crystal  symmetry  system  functional  incompressibility [GPa]  experiment
orthorhombic Al₃PAsSb  No. 44  -  r2SCAN meta-GGA  72  -
Cd5SeTe4  I4/mmm  -  DFT (PBEsol)  58  -
cubic Cs₄TiSe₄  No. 215  -  DFT (PBEsol)  13  -
rhombohedral Sc₂RuFeO₆  No. 146  -  PET-OMat-S (machine-learned potential)  178  -
monoclinic MoMnB₈  No. 10  -  PET-OMat-S (machine-learned potential)  234  -
tetragonal La₂FeAlO₆  No. 123  -  SevenNet-l3i5 (machine-learned potential)  102  -
monoclinic PdNiGaAg  No. 8  -  SevenNet-l3i5 (machine-learned potential)  130  -
L10 TiAl  -  -  r2SCAN meta-GGA  122  TiAl (γ, P4/mmm): bulk modulus = 110 GPa (298 K)
Al4PN2Sb  Pmm2  -  DFT (PBEsol)  110  -
cubic TiGe  No. 216  on the lattice of SnGe  DFT (PBEsol)  30  -
cubic TaC  No. 216  -  DFT (PBEsol)  236  TaC (Fm-3m): bulk modulus = 330 GPa
monoclinic MnCoTe₂S₂  No. 6  -  PET-OMat-S (machine-learned potential)  115  -
orthorhombic Ga₄PSb₃  No. 25  -  PET-OMAD-S (machine-learned potential)  55  -
orthorhombic Na₃RbF₄  No. 65  -  DFT (PBE)  37  -
monoclinic CuAlW₂O₈  No. 3  -  MACE-MPA-0 (machine-learned potential)  155  -
rhombohedral Cu₂NiAg  No. 160  -  EAM (force field)  117  -